DFT results

r²SCAN run on Al2Cu4TiSc (P4/mmm) finished: average interband contribution to Im(ε) in the 800–2500 nm range = 24
r²SCAN run on beta-Ba3Ge4 (P42/mnm) finished: energy above hull (E_hull) = 0.0 meV atom⁻¹, E_coh per atom = 3.78 eV per atom, theoretical density = 5.15 g/cc